DFT results

formula & case & functional & remark & H(298 K) − ΣH(free reactants, 298 K) [kJ mol⁻¹] \\
\hline
entrance-channel complex of the gas-phase SnCl₄ + CH₃OH → Sn(CH₃O)Cl₃ + HCl protolysis & multiplicity: singlet & PBE0-D3(BJ)//ωB97X-D3(BJ) & not checked against measurements & -35.9 \\
the product complex of the gas-phase reaction Hf(N(CH3)2)3Cp + C6H5OH → Hf(OC6H5)(N(CH3)2)2Cp + HN(CH3)2 & singlet; second reactant: a molecular model of a phenolic hydroxyl; surface modeled: an oxidised carbon mask, or a resist & PW6B95-D3(BJ)//ωB97X-D3(BJ) & not checked against measurements & -130.8 \\
product complex for Al(CH₃)₃ + SiH(NH₂)₃ → AlH(CH₃)₂ + Si(CH₃)(NH₂)₃ in the gas phase & singlet; second reactant: a molecular model of a hydride on nitride; surface modeled: silicon nitride & PW6B95-D3(BJ)//ωB97X-D3(BJ) & not checked against measurements & -115.5 \\
the product complex of the gas-phase ligand exchange In(CH3)3 + SiH2Cl2 → In(CH3)2Cl + SiH2ClCH3 & singlet & PW6B95-D3(BJ)//ωB97X-D3(BJ) & not checked against measurements & -111.5 \\
the reactant complex of the gas-phase ligand exchange MoF5 + SiH2Cl2 → MoClF4 + SiH2ClF & doublet & ωB97M-V//ωB97X-D3(BJ) & not checked against measurements & -32.1 \\
the product complex of the gas-phase protolysis Mo(N(CH3)2)4 + HCl → Mo(N(CH3)2)3Cl + HN(CH3)2 & singlet & r2SCAN-D4//ωB97X-D3(BJ) & not checked against measurements & -108.3 \\
reaction intermediate of MoO₂Br₂ + BCl₃ → MoO₂BrCl + BBrCl₂ (ligand exchange, gas phase) & singlet state, after bond formation but before bond cleavage & r2SCAN-D4//ωB97X-D3(BJ) & not checked against measurements & 46.0 \\
reaction intermediate of ZrF₄ + AlH(CH₃)₂ → ZrHF₃ + Al(CH₃)₂F (ligand exchange, gas phase) & singlet state, after bond formation but before bond cleavage & r2SCAN-D4//ωB97X-D3(BJ) & not checked against measurements & -120.8 \\
exit-channel complex of the gas-phase GaF₃ + Si₂H₆ → Ga(SiH₃)F₂ + SiH₃F silylation & multiplicity: singlet & PBE0-D3(BJ)//ωB97X-D3(BJ) & not checked against measurements & -128.4 \\
encounter complex of AlH(CH₃)₂ and SiCl₂ preceding the gas-phase insertion that yields Al(SiHCl₂)(CH₃)₂ & multiplicity: singlet & PBE0-D3(BJ)//ωB97X-D3(BJ) & not checked against measurements & -83.7 \\
reactant complex of the gas-phase reaction Si(CH3)3(N(CH3)2) + SiF(OH)(OSiH3)2 → Si(CH3)3(OSiF(OSiH3)2) + HN(CH3)2 & singlet; second reactant: a molecular model of a silanol beside a fluoride; surface modeled: silica & PBE0-D3(BJ)//ωB97X-D3(BJ) & not checked against measurements & -54.7 \\
complex of TaBr₄I with AlBrI₂ formed when TaBr₅ and AlI₃ exchange ligands in the gas phase & multiplicity: singlet & ωB97M-V//ωB97X-D3(BJ) & not checked against measurements & -87.3 \\
precursor complex in the gas-phase ligand metathesis of RhCl₃ with AlI₃ giving RhCl₂I and AlClI₂ & multiplicity: singlet & r2SCAN-D4//ωB97X-D3(BJ) & not checked against measurements; a ground state's spin is unsure & -44.1 \\
encounter complex of AlCl₃ and SiF₂ preceding the gas-phase insertion that yields Al(SiClF₂)Cl₂ & multiplicity: singlet & ωB97M-V//ωB97X-D3(BJ) & not checked against measurements & -84.8 \\
gas-phase complex formed between HfCl₄ and cyclic NHSiH₂NHSiH₂ before they react to yield Hf(NHSiH₂NHSiH₂Cl)Cl₃ & singlet; second reactant: a molecular model of a silazane ring of two Si; surface modeled: silicon nitride & ωB97M-V//ωB97X-D3(BJ) & not checked against measurements; a structure keeps a stray imaginary mode & -90.7 \\
reactant-complex minimum on the gas-phase potential energy surface for the silylation AlF₃ + SiHCl₃ → Al(SiCl₃)F₂ + HF & multiplicity: singlet & r2SCAN-D4//ωB97X-D3(BJ) & not checked against measurements & -52.0 \\